First-principles data

According to DFT-HSE06, YPdAl5 (P4/mmm) (+1% uniaxial strain along [100]) has a calculated band gap of 0.0 eV. At the DFT-PBEsol level, Co4Ga (I4/m) (-3.6% biaxial strain in the (001) plane, other dimensions held) shows a net magnetic moment of 0.9 μB per atom. At the DFT-r2SCAN level, Y₈Pd (P6̄2m) (-0.8% biaxial strain parallel to (0001)) shows a volume of 30 Å³ per atom. At the DFT (LDA) level, W₂TiMoSe₈ (Pmm2) shows a calculated band gap of 0.0 eV. At the DFT-r2SCAN level, BaNiTe₂O₈ (R3̄) shows a volume of 15 Å³ per atom. According to r²SCAN+SOC, Hf₂NbVN₄ (P1̄) (P1̄-ordered, unlike-pair fraction 80%) (remark: doubtful: it includes the strain energy of another functional's geometry) has an energy relative to the Cm order of -4.995 meV/atom. At the DFT-r2SCAN level, Fe₅B₂Pb (I4/mcm) shows a calculated band gap of 0.0 eV. At the DFT-PBEsol level, CrZnO2 (R-3m) shows a density of states within about 0.2 eV of the Fermi level of 0.337 states/eV per atom, a mean Fermi velocity of 3.666 10⁵ m/s, a spin polarisation near the Fermi level of 56.45 % and a largest spin moment on one atom of 2.525 μB.